Calculated properties

| formula | symmetry | system | method | remark | result |
|---|---|---|---|---|---|
| tetragonal FeCoNi3 | I4mm, no. 107 | (100) face, 7.4 Å film | DFT-HSE06 | doubtful: the cells may be in different spin or electronic states, so their differences needn't come from the stated change | density of states N(E) averaged over approximately EF ± 0.2 eV 0.271 states/eV per atom; spin polarization around the Fermi energy -19.05 % |
| CdHgSSe | Cm | As substituting for S (site 1 of 4), 1 in 8 | DFT-PBEsol | - | ΔE_sub 1.63 eV |
| Pd2ZnIn2 | P4/mbm | (100) surface, 6.9 Å film | PET-OMAD-S (machine-learned potential) | - | surface energy 1.38 J/m^2 |
| trigonal In3AlAs4 | P3m1, no. 156 | (11-20) face, 4.2 Å film | DFT-PBEsol | - | CBM depth below vacuum 3.63 eV |
| In3Ga2PSb4 | Imm2 | - | DFT-HSE06 | doubtful | theoretical smallest direct gap 0.244 eV |
| Zr5Ir3 | P63/mcm | Ti substituting for Zr (8-fold site), 1 in 20 | DFT-HSE06 | - | density of states N(E) averaged over approximately EF ± 0.4 eV 0.697 states/eV per atom |
| orthorhombic HgZnTe2 | Pna2_1, no. 33 | - | vdW-DF-C09 | - | theoretical Eg 0.26 eV |
| tetragonal PtNi3Si2 | P4mm, no. 99 | - | DFT-PBEsol | - | density of states N(E) averaged over approximately EF ± 0.4 eV 0.246 states/eV per atom |
| monoclinic Lu4B3C4 | P2/m, no. 10 | neutral carbon vacancy (V_C) (site 1 of 2), 44-atom cell | OFR2 | - | density of states N(E) averaged over approximately EF ± 0.4 eV 0.208 states/eV per atom |
| Mg6CdZnO8 | Cmmm | neutral O vacancy (next to 2 Cd, 2 Mg and 2 Zn), 32-atom cell | DFT-r2SCAN | - | average outward relaxation of the first-neighbor shell around the defect -0.035 Å; displacement d_max of the most displaced host atom 0.293 Å |
| monoclinic CdZn5S5Se | Cm, no. 8 | neutral sulfur vacancy (V_S) (site 1 of 5), 36-atom cell, from the pure elements | DFT-HSE06 | doubtful: it includes the strain energy of another functional's geometry | formation energy 3.15 eV |
| trigonal La2Pd6Sn | P-3m1, no. 164 | (10-11) face, 7.7 Å film | mBEEF | - | E_vac − EF 2.97 eV |
| Ca2Pd3Si | R-3m | Ge substituting for Si, 1 in 4 | DFT-HSE06 | - | density of states N(E) averaged over approximately EF ± 0.4 eV 0.241 states/eV per atom |
| Sc4IrNi2Cu | R-3m | Fe substituting for Ni, 12.5% Fe | DFT-r2SCAN | - | unit-cell edge length a 4.500 Å; cell parameter along the c axis 22.14 Å; average distance from the dopant site to its 14 nearest neighbors 2.918 Å; atomic volume change ΔΩ/Ω0 -0.289 % |
| Zr2TiGe2 | P4/mbm | neutral Ti vacancy, 30-atom cell | rev-vdW-DF2 | - | density of states N(E) averaged over approximately EF ± 0.4 eV 0.786 states/eV per atom |
| monoclinic MgCd3Zn2Te6 | Cm, no. 8 | - | DFT-PBEsol | - | harmonic mean of the directional hole effective masses 0.230 m₀ |
| rhombohedral Ti4WAl2C3 | R3m, no. 160 | neutral antisite tungsten on the titanium sublattice (W_Ti) (site 3 of 4), 40-atom cell, from the pure elements | DFT-r2SCAN | - | formation energy 1.00 eV |
| tetragonal Hf5Si4 | P4_12_12, no. 92 | hafnium-site titanium (Ti_Hf) (6-fold site), 1 in 20 | optPBE-vdW | - | density of states N(E) averaged over approximately EF ± 0.4 eV 0.523 states/eV per atom |
| tetragonal SrLa2S2F4 | I4/mmm, no. 139 | lanthanum-site barium (Ba_La), 1 in 10 | DSH | doubtful | net spin magnetic moment per cell 1 μB |
| Ga4Al2PAs5 | R3 | neutral Ga-on-P antisite, 48-atom cell | PBEsol+D3(BJ) | doubtful: the moment doesn't fit the electron count, so bands are partly filled on this k-mesh | net spin magnetic moment per cell 0.612 μB; largest local magnetic moment (spin contribution) 0.128 μB |
| β′-Mg9Si5 | - | silicon-site lead (Pb_Si) (site 3 of 3), 1 in 10 | AM05 | - | density of states N(E) averaged over approximately EF ± 0.4 eV 0.152 states/eV per atom |
| monoclinic Ge2Bi2Se5 | Cm, no. 8 | (010) face, 8.6 Å film | DFT-r2SCAN | - | theoretical Eg 0.42 eV |
| hexagonal MoTe2 | P-6m2, no. 187 | - | r2SCAN+rVV10 | - | unit-cell edge length a 3.540 Å; cell parameter along the c axis 22.02 Å |
| In2Al4P5As | P3m1 | - | DFT-HSE06 | - | E_form -0.55 eV atom⁻¹ |